First-principles data

crystal, symmetry, system, theory, remark, enthalpy of formation [eV atom⁻¹]
CoMnLa₂Si₂, P4̄m2, -, DFT (PBEsol), -, -0.63
TaCo2Al, P4/mmm, -, PET-OMat-S (machine-learned potential), -, -0.39
TaNbW2S4Se4, Pm, 2 + 2 superlattice, PBE+D3(BJ), -, -0.86
InSe, -, 2D sheet, DFT (r2SCAN), doubtful: it includes the strain energy of another functional's geometry, -0.67